Simulation summary

SevenNet-l3i5 (machine-learned potential) run on Zn6S5Se in P3m1, -2% biaxial strain in the (0001) plane finished: ΔE vs. the undeformed cell = 7.204 meV/atom, average of the two in-plane principal stresses (tension taken as positive) = -2.842 GPa